Computed values

Formula  Symmetry  Case  Theory  Remark  Result
BiIn4Te3  I4/mmm  I_Te (site 1 of 2), 1 of 12 replaced  MS-PBEl  -  electronic density of states near the Fermi level (within about 0.4 eV) 0.382 states/eV per atom
ZnIr9V2  P4/mmm  -  vdW-DF2  -  electronic density of states near the Fermi level (within about 0.4 eV) 0.788 states/eV per atom
PdTa2Te6  C2/m  neutral Ta vacancy, 27-atom cell  HSE12s  -  electronic density of states near the Fermi level (within about 0.4 eV) 0.311 states/eV per atom
Au5Ag2Cu  C2/m  neutral Cu vacancy, 32-atom cell  HSE  -  electronic density of states near the Fermi level (within about 0.4 eV) 0.236 states/eV per atom
ScTi3Co8  R3m  -  HSE  doubtful: a missing or small moment may come from starting with too little spin, or none  electronic density of states near the Fermi level (within about 0.4 eV) 0.827 states/eV per atom
Pd6HfSc  P63/mmc  -  GGA-PBEsol  -  electronic density of states near the Fermi level (within about 0.4 eV) 0.531 states/eV per atom
SnSi6C2Ge5  R3m  -  mBEEF  -  electronic density of states near the Fermi level (within about 0.4 eV) 0.043 states/eV per atom
L21 InAu2Hf  -  Mg_In, 1 of 8 replaced  HSE  -  electronic density of states near the Fermi level (within about 0.4 eV) 0.226 states/eV per atom
Ag3BaTe3  R-3  neutral V_Te, 28 atoms/cell  GGA-PBEsol  -  electronic density of states near the Fermi level (within about 0.4 eV) 0.414 states/eV per atom
CaCu2Sb2O4Se2  I4/mmm  neutral Se interstitial, 44-atom cell  DFT-LDA  -  electronic density of states near the Fermi level (within about 0.4 eV) 0.279 states/eV per atom
Ir3RhAl6  P3m1  neutral Al vacancy (site 5 of 6), 30-atom cell  OFR2  -  electronic density of states near the Fermi level (within about 0.4 eV) 0.485 states/eV per atom
PdPt5Fe4  P4/mmm  Ni_Fe (site 2 of 2), Ni doping level: 25%  r2SCAN+SOC  -  electronic density of states near the Fermi level (within about 0.4 eV) 0.814 states/eV per atom; M_tot per cell 12.44 Bohr magnetons; largest single-site spin moment (m_max) 3.282 Bohr magnetons; magnitude of the largest atomic orbital magnetic moment 0.072 Bohr magnetons